First-principles data

| Crystal | Symmetry | System | Functional | Result | observed |
|---|---|---|---|---|---|
| rock-salt NaCl | Fm-3m | at 4 GPa | PET-OMAD-S (machine-learned potential) | longitudinal wave speed cL in a polycrystal 5.336 km s⁻¹; transverse wave speed cT in a polycrystalline solid 2.875 km s⁻¹; Debye temperature (elastic) 354.4 K | NaCl (Fm-3m) at ambient pressure: Debye temperature 280 K (calorimetric, fit at T near theta/2); NaCl (halite, Fm-3m) at ambient pressure: longitudinal speed of sound 4.57 km/s (polycrystal, pore-free evaporite rock, mean value), transverse speed of sound 2.59 km/s |
| CdZnS2 | P63mc | - | HSE06@PBE | calculated Eg (direct) 2.428 eV | - |